First-principles data

[HSE06 + SOC] Bi₂Ba₂O₅ (space group P4/mmm, no. 123): undoped Seebeck coefficient at room temperature in the density-of-states scattering model = -15 uV/K, undoped Seebeck coefficient at 600 K in the density-of-states scattering model = -2 uV/K, undoped Seebeck coefficient at 900 K in the density-of-states scattering model = 9 uV/K
[DFT-r2SCAN] CaP6N12H4 (space group Cmce): mean force-constant self-term for Ca = 98 N/m, mean force-constant self-term for P = 812 N/m, mean force-constant self-term for N = 515 N/m, mean force-constant self-term for H = 251 N/m
[r2SCAN+U] CrY₂SbO₇ (space group Imma, no. 74) (remark: without LO-TO splitting): highest Γ-point phonon frequency = 795 cm^-1
[HSE06 + SOC] BaGeTeO₆ (space group P3̄1c, no. 163), free holes: thermoelectric power at 900 K and a carrier density of 1e+18 cm⁻³ = 869 uV/K, thermoelectric power at 900 K and a carrier density of 1e+19 cm⁻³ = 671 uV/K, thermoelectric power at 900 K and a carrier density of 1e+20 cm⁻³ = 473 uV/K, thermoelectric power at 900 K and a carrier density of 1e+21 cm⁻³ = 275 uV/K
[r2SCAN+rVV10 and r2SCAN] thorium triselenide (space group P2₁/m, no. 11): Fröhlich coupling constant α for electrons = 1.16, electron polaron binding energy = 27 meV, electron polaron effective mass = 0.61 m_0, mean longitudinal optical phonon energy = 22 meV
[r2SCAN+U] MnLaSbO₆ (space group P312, no. 149): u_rms,∥c(La, 298 K) = 0.064 angstrom, rms displacement of La perpendicular to c at 298 K = 0.084 angstrom, u_rms,∥c(Mn, 298 K) = 0.071 angstrom, rms displacement of Mn perpendicular to c at 298 K = 0.059 angstrom, u_rms,∥c(Sb, 298 K) = 0.068 angstrom, rms displacement of Sb perpendicular to c at 298 K = 0.058 angstrom
[DFT-r2SCAN] RhAsSe (space group P2₁3, no. 198): frequency of the highest phonon mode = 290 cm^-1, maximum ωLO(Γ) = 290 cm^-1, mean phonon frequency = 203 cm^-1, θD (from mean phonon frequency) = 389 K, largest gap in the phonon spectrum = 0 cm^-1, ZPVE = 37.7 meV per atom
[DFT-r2SCAN] η-Cu₃Ti₃O: direction-averaged coefficient of linear thermal expansion (CLTE) at room temperature = 9.4 ppm/K, average linear CTE (300–1000 K) = 10.0 ppm/K, mean linear CTE at room temperature (full QHA) = 9.8 ppm/K, electronic part of the thermal expansion = -0.2 ppm/K, Grüneisen parameter γ at room temperature = 1.52, thermal pressure coefficient at room temperature = 4.6 MPa/K